Calculated properties

one H2O molecule on free-standing graphene with a trivacancy, dissociated and chemisorbed | RPBE-D3(0) on r2SCAN+rVV10 geometries (remark: bonds of the sheet break open; one such state, which may not be the lowest; the spin state depends on the k-mesh) | total magnetic moment 0.01 μB
gallium on the arsenic site near the interface of Al2O3 on cation-terminated In0.5Ga0.5As(001), 4.7 Å into the In0.5Ga0.5As from interface 2, the lower cation-terminated (001) face of In0.5Ga0.5As against Al2O3, at a site bonded to 2 Ga + 2 In | DFT-HSE06 (remark: one site in one model) | total spin moment in charge state +1 1 μB | distance from the Ga atom to its nearest bonded neighbour, Ga, charge state +1 2.577 Å | net atomic charge on the Ga atom from IAO population analysis, charge state +1 -0.21 e | largest atomic Hirshfeld spin population, on Ga, charge state +1 0.23 μB
Si replacing one Sn atom in isolated 1L puckered SnS | DFT-HSE06 (remark: the same atoms are lower as another defect; such sites, shapes and spins missed their lab check) | total spin moment, charge state 0 0.0 μB | d(Si–S) to the nearest neighbour at q = 0 2.27 Å | Bader (QTAIM) charge of the Si atom, q = 0 1.29 e | total spin moment, charge state -1 1 μB | d(Si–S) to the nearest neighbour at q = -1 2.11 Å | Bader (QTAIM) charge of the Si atom, q = -1 1.71 e
oxygen vacancy with incorporated nitrogen near the interface between amorphous HfO2 and the amorphous Al2O3 beneath it, 0.1 Å into the amorphous Al2O3 from interface 1 | DFT-HSE06 (remark: one site in one model) | total spin moment in charge state 0 1 μB | minimum bond length at the N atom (N–Al bond), charge state 0 1.856 Å | net atomic charge on the N atom from IAO population analysis, charge state 0 -0.74 e | largest atomic Hirshfeld spin population, on N, charge state 0 0.71 μB
O vacancy near the HfO2/SiO2/Si0.75Ge0.25(001) interface (Si0.75Ge0.25 strained to Si), 1.3 Å into the amorphous SiO2 from interface 1, the upper (001) face of Si0.75Ge0.25 against SiO2, at a site bonded to 2 Si | DFT-HSE06 (remark: one site in one model) | total spin moment in charge state +1 1 μB | shortest Si-Si distance across the vacancy in charge state +1 4.42 Å | largest atomic Hirshfeld spin population, on Si, charge state +1 0.57 μB
one Ar atom on free-standing graphene with a four-atom hole (one C and its three neighbours), at the transition state for passing through | HSE06-D3(BJ) on r2SCAN+rVV10 geometries | total magnetic moment 2 μB
S_O near the a-HfO2/monolayer MoS2 interface, 1.4 Å into the amorphous HfO2 from interface 2, at a site bonded to 3 Hf | HSE06+D3(BJ) (remark: one site in one model; its depth differs with its charge) | total spin moment in charge state +4 0.00 μB | minimum bond length at the S atom (S–O bond), charge state +4 1.545 Å | net atomic charge on the S atom from IAO population analysis, charge state +4 0.51 e
O vacancy near the amorphous La2O3/amorphous SiO2 interface, 6.1 Å into the amorphous La2O3 from interface 1, at a site bonded to 4 La | DFT-HSE06 (remark: one site in one model) | total spin moment in charge state -1 1 μB | shortest La-La distance across the vacancy in charge state -1 4.14 Å | largest atomic Hirshfeld spin population, on La, charge state -1 0.15 μB
one H atom on a suspended h-BN monolayer with a V_B whose 3 rim atoms are O-substituted, where it lands | HSE06-D3(BJ) on r2SCAN+rVV10 geometries | total magnetic moment 1 μB | calculated Γ-point energy gap E_g in a supercell with 71 sheet atoms 5.54 eV
SiO2 on (110) silicon, Si dangling bond (backed by three Si, a centre of the Pb family) with added OH near the interface, 0.8 Å into the Si from interface 2 | DFT-HSE06 (remark: one site in one model) | total spin moment in charge state 0 0.00 μB
an N vacancy with added F near the interface of pseudomorphic Al0.25Ga0.75N on GaN(0001), 1.0 Å into the Al0.25Ga0.75N from interface 1, the Ga face, (0001), of GaN against Al0.25Ga0.75N | DFT-HSE06 (remark: one site in one model) | total spin moment in charge state +2 0.00 μB | minimum bond length at the F atom (F–Ga bond), charge state +2 2.194 Å | net atomic charge on the F atom from IAO population analysis, charge state +2 -0.44 e
Si on C's site near the interface of nitrided SiO2 on the polar faces of 4H-SiC, 3.1 Å into the 4H-SiC from interface 2, the C face, (000-1), of 4H-SiC against nitrided SiO2, at a site bonded to 4 Si | DFT-HSE06 (remark: one site in one model; a broken-symmetry spin state) | total spin moment in charge state +2 0.00 μB | minimum bond length at the Si atom (Si–C bond), charge state +2 1.964 Å | net atomic charge on the Si atom from IAO population analysis, charge state +2 0.17 e | largest atomic Hirshfeld spin population, on C, charge state +2 -0.42 μB
Ga vacancy near the SiO2 interface on both polar faces of GaN, 3.9 Å into the GaN from interface 2, the N face, (000-1), of GaN against SiO2, at a site bonded to 4 N | DFT-HSE06 (remark: one site in one model; the defect moves or rebonds away from this site) | total spin moment in charge state +2 1 μB | shortest N-N distance across the vacancy in charge state +2 1.42 Å | largest atomic Hirshfeld spin population, on N, charge state +2 0.58 μB
a Si vacancy near the interface of pseudomorphic Si0.5Ge0.5 on Si(001), 2.1 Å into the Si0.5Ge0.5 from interface 1, at a site bonded to 1 Ge + 3 Si | DFT-HSE06 (remark: one site in one model) | total spin moment in charge state -2 0.00 μB | shortest Si-Si distance across the vacancy in charge state -2 2.62 Å
Al_Ga defect near the interface between amorphous Al2O3 and the amorphous InGaZnO4 beneath it, 1.1 Å into the amorphous InGaZnO4 from interface 1, at a site bonded to 4 O | DFT-HSE06 (remark: one site in one model) | total spin moment in charge state +1 1 μB | minimum bond length at the Al atom (Al–O bond), charge state +1 1.769 Å | net atomic charge on the Al atom from IAO population analysis, charge state +1 1.30 e | largest atomic Hirshfeld spin population, on O, charge state +1 0.83 μB
interstitial H near the interface of HfO2/SiO2 on Si(110), 0.6 Å into the Si from interface 1, the upper (110) face of Si against SiO2, bonded to 1 Si at charge +1, bonded to 1 Si at charge -1 | DFT-HSE06 (remark: one site in one model) | total spin moment in charge state 0 1 μB | minimum bond length at the H atom (H–Si bond), charge state 0 1.542 Å | net atomic charge on the H atom from IAO population analysis, charge state 0 -0.16 e | largest atomic Hirshfeld spin population, on Si, charge state 0 0.22 μB
an extra Mn atom in amorphous Si2N2O, charge 0, mean over cells | DFT-r2SCAN (remark: a learned potential made the glass; the guest binds to a flaw of the glass in some cells) | total magnetic moment in the initial state of migration 4.3 μB | nearest-neighbor distance of Mn in the initial state of migration 1.95 Å | strain energy of the amorphous host at the initial state of the hop 5.02 eV
an O vacancy with added H near the interface of amorphous HfO2 on amorphous SiO2, 1.5 Å into the amorphous SiO2 from interface 1 | DFT-HSE06 (remark: one site in one model) | total spin moment in charge state 0 1 μB | minimum bond length at the H atom (H–Si bond), charge state 0 1.492 Å | net atomic charge on the H atom from IAO population analysis, charge state 0 -0.18 e | largest atomic Hirshfeld spin population, on Hf, charge state 0 0.43 μB
oxygen vacancy with incorporated nitrogen near the interface between amorphous Al2O3 and the amorphous InGa3Zn2O8 beneath it, 5.2 Å into the amorphous Al2O3 from interface 1 | DFT-HSE06 (remark: one site in one model; the defect moves or rebonds away from this site) | total spin moment in charge state +5 0.00 μB | minimum bond length at the N atom (N–O bond), charge state +5 1.192 Å | net atomic charge on the N atom from IAO population analysis, charge state +5 0.36 e
Ga dangling bond with N_3 back-bonding and an added S, near the Si3N4/GaN interface on the polar faces, 0.6 Å into the GaN from interface 1, the Ga face, (0001), of GaN against Si3N4 | DFT-HSE06 (remark: one site in one model; the passivant also bonds to other atoms; its rebonding leaves an atom further out short of a bond) | total spin moment in charge state +1 0.00 μB | minimum bond length at the S atom (S–N bond), charge state +1 1.710 Å | net atomic charge on the S atom from IAO population analysis, charge state +1 0.21 e
oxygen vacancy with incorporated hydrogen near the interface between amorphous La2O3 and the amorphous HfO2 beneath it, 0.5 Å into the amorphous HfO2 from interface 1 | DFT-HSE06 (remark: one site in one model) | total spin moment in charge state +1 0.00 μB | minimum bond length at the H atom (H–Hf bond), charge state +1 2.057 Å | net atomic charge on the H atom from IAO population analysis, charge state +1 -0.29 e
a Ga vacancy near the interface of pseudomorphic Al0.5Ga0.5N on GaN(0001), 1.0 Å into the GaN from interface 1, the Ga face, (0001), of GaN against Al0.5Ga0.5N, at a site bonded to 4 N | DFT-HSE06 (remark: one site in one model) | total spin moment in charge state -1 2 μB | shortest N-N distance across the vacancy in charge state -1 3.48 Å | largest atomic Hirshfeld spin population, on N, charge state -1 0.74 μB
an O vacancy with added NH near the interface of amorphous SiO2 on amorphous InGaZnO4, 0.3 Å into the amorphous SiO2 from interface 1 | DFT-HSE06 (remark: one site in one model; the passivant doesn't stay bonded at the defect) | total spin moment in charge state +2 0.00 μB
interstitial-type C defect near the boundary of non-crystalline HfO2 on non-crystalline InGaZn4O7, 6.0 Å into the amorphous InGaZn4O7 from interface 2, bonded to 3 O at charge +4 | DFT-HSE06 (remark: one site in one model) | total spin moment in charge state +4 0.00 μB | minimum bond length at the C atom (C–O bond), charge state +4 1.253 Å | net atomic charge on the C atom from IAO population analysis, charge state +4 0.74 e
one Br atom on free-standing graphene with a six-atom hole (one ring) whose 6 rim atoms each carry one H, at the transition state for passing through | HSE06-D3(BJ) on r2SCAN+rVV10 geometries (remark: the spin state depends on the k-mesh) | total magnetic moment 1 μB
O vacancy near the interface in Hf0.5Zr0.5O2/SiO2/Si(001), 1.0 Å into the amorphous SiO2 from interface 4, the lower (001) face of Si against SiO2, at a site bonded to 2 Si | DFT-HSE06 (remark: one site in one model) | total spin moment in charge state +1 1 μB | shortest Si-Si distance across the vacancy in charge state +1 3.64 Å | largest atomic Hirshfeld spin population, on Si, charge state +1 0.54 μB
interstitial-type O defect near the boundary of non-crystalline HfO2 on non-crystalline InGa3Zn2O8, 1.1 Å into the amorphous InGa3Zn2O8 from interface 1, bonded to 1 Hf + 1 O at charge +2, bonded to 1 Ga + 1 Hf + 1 In at charge -2 | DFT-HSE06 (remark: one site in one model) | total spin moment in charge state +2 2 μB | distance from the O atom to its nearest bonded neighbour, O, charge state +2 1.190 Å | net atomic charge on the O atom from IAO population analysis, charge state +2 0.08 e | largest atomic Hirshfeld spin population, on O, charge state +2 0.95 μB
As-vacancy defect close to the HfO2-on-InAs(001) interface (InAs termination: In), 1.9 Å into the InAs from interface 1, the upper cation-terminated (001) face of InAs against HfO2, at a site bonded to 4 In | DFT-HSE06 (remark: one site in one model) | total spin moment in charge state -1 0.00 μB | shortest In-In distance across the vacancy in charge state -1 2.82 Å
an O vacancy with added S near the interface of amorphous HfO2 on amorphous In3GaZn2O8, 0.5 Å into the amorphous In3GaZn2O8 from interface 1 | DFT-HSE06 (remark: one site in one model) | total spin moment in charge state +6 0.00 μB | minimum bond length at the S atom (S–O bond), charge state +6 1.479 Å | net atomic charge on the S atom from IAO population analysis, charge state +6 1.80 e
one F atom on free-standing graphene with a four-atom hole (one C and its three neighbours) whose 6 rim atoms each carry one H, at its deepest site | RPBE-D3(0) on r2SCAN+rVV10 geometries | total magnetic moment 1 μB
interstitial N atom in the vicinity of the SiO2/Si3N4 interface, 1.2 Å into the amorphous SiO2 from interface 1, bonded to 1 N at charge +3, bonded to 3 Si at charge -3 | DFT-HSE06 (remark: one site in one model; its rebonding leaves an atom further out short of a bond) | total spin moment in charge state +3 0.00 μB | distance from the N atom to its nearest bonded neighbour, N, charge state +3 1.088 Å | net atomic charge on the N atom from IAO population analysis, charge state +3 0.22 e
O vacancy with added 2 H near the interface of SiO2 on Si0.5Ge0.5(001) strained to Si, 0.3 Å into the Si0.5Ge0.5 from interface 1 | DFT-HSE06 (remark: one site in one model) | total spin moment in charge state 0 0.00 μB